DFT results

## Zr3TiO8 (space group I-42m), (110) surface
DFT-r2SCAN results
surface energy: 1.58 J/m2

## L10 AuFe, (100) slab
DFT-r2SCAN results
surface energy: 1.45 J/m2

## SnGa2Te (space group I-42d, no. 122), (211) slab
r2SCAN+rVV10 results
surface energy: 0.64 J/m2

## Al3Pu2Si4 (space group Cmce, no. 64), (101) slab
DFT-r2SCAN results
surface energy: 1.09 J/m2

## ZnCaGe (space group P63/mmc, no. 194), (10-14) slab
DFT-r2SCAN results
surface energy: 0.96 J/m2

## Ca5Ge2N6 (space group C2/c, no. 15), (11-1) slab
r2SCAN+rVV10 results
surface energy: 1.21 J/m2

## LiInC2N4 (space group Pbcn, no. 60), (010) slab
DFT-r2SCAN results
surface energy: 0.58 J/m2

## CoW3B3 (space group Cmcm, no. 63), (113) slab, treated as non-magnetic
DFT-r2SCAN results
surface energy: 3.20 J/m2

## NbBO4 (space group I41/amd), (112) surface
DFT-r2SCAN results
surface energy: 0.97 J/m2

## PdCdAs4O12 (space group P-31m, no. 162), (0001) slab
DFT-r2SCAN results
surface energy: 0.93 J/m2

## Nb3B2 (space group P4/mbm), (110) surface
DFT-PBEsol results
surface energy: 3.65 J/m2

## LiCu (space group Fd-3m), (111) surface
DFT-r2SCAN results
surface energy: 0.73 J/m2

## A15 Ti3Ir (space group Pm-3n), (321) surface
r2SCAN+rVV10 results
surface energy: 2.41 J/m2

## Ta3Cr3N (space group Fd-3m), (111) surface
r2SCAN+rVV10 results
surface energy: 2.99 J/m2

## TiPt8 (space group I4/mmm), (110) surface
DFT-r2SCAN results
surface energy: 1.90 J/m2

## Al3Ho2Si2 (space group C2/m, no. 12), (311) slab
DFT-r2SCAN results
surface energy: 1.19 J/m2

## hR24-WB3 (space group R-3m), (10-11) surface
r2SCAN+rVV10 results
surface energy: 3.18 J/m2

## TiNi2Si (space group P63/mmc, no. 194), (11-20) slab, treated as non-magnetic
DFT-r2SCAN results
surface energy: 2.44 J/m2

## Ag2CdSnSe3S (space group P1), (100) surface
r2SCAN+rVV10 results
surface energy: 0.44 J/m2

## MnRh (space group Pm-3m), (100) surface
DFT-r2SCAN results
surface energy: 2.15 J/m2

## SrGeSe2 (space group Pmc21, no. 26), (111) slab
r2SCAN+rVV10 results
surface energy: 0.51 J/m2

## NaCuO2 (space group C2/m), (10-1) surface
DFT-r2SCAN results
surface energy: 0.34 J/m2

## InBiO4 (space group P2/c, no. 13), (120) slab
r2SCAN+rVV10 results
surface energy: 1.34 J/m2

## NiLaSb2 (space group P4/nmm, no. 129), (103) slab, treated as non-magnetic
r2SCAN+rVV10 results
surface energy: 0.97 J/m2

## AlCoO3 (space group P21/m, no. 11), (001) slab, treated as non-magnetic
r2SCAN+U+rVV10 results
surface energy: 0.58 J/m2

## CrMnTeO6 (space group P21212, no. 18), (001) slab
r2SCAN+U+rVV10 results
surface energy: 0.25 J/m2

## TiNaCsO3 (space group Cmcm, no. 63), (101) slab
DFT-r2SCAN results
surface energy: 0.57 J/m2

## V20Si4C7P (space group Cmm2, no. 35), (201) slab
DFT-r2SCAN results
surface energy: 2.73 J/m2

## Zn2Sn2As3P (space group C2), (010) surface
DFT-r2SCAN results
surface energy: 0.81 J/m2

## Au2Se3O10 (space group Cmc21, no. 36), (100) slab
r2SCAN+rVV10 results
surface energy: 0.65 J/m2

## Pt5GdSb (space group R-3, no. 148), (11-20) slab
DFT-r2SCAN results
surface energy: 1.41 J/m2

## Y2MgCu2 (space group P4/mbm), (211) surface
DFT-r2SCAN results
surface energy: 1.15 J/m2